| formula | symmetry | system | method | remark | ²⁹Si isotropic hf coupling (Axx + Ayy + Azz)/3 [MHz] | ²⁹Si dipolar hyperfine coupling T (A∥ = a_iso + 2T) [MHz] |
|---|---|---|---|---|---|---|
| 3C-silicon carbide | F4̄3m | aluminum–aluminum complex (Al_Si–Al_Si), 3C polytype, charge -1, spin 1/2, about C2v symmetry, nucleus: Si with 4 C at 1.85 to 1.89 Å, 3.57 Å from the atom with the most spin, mean of 4 alike | hybrid DFT (HSE06) | the isotropic part lacks core polarization | 7.85 | -0.19 |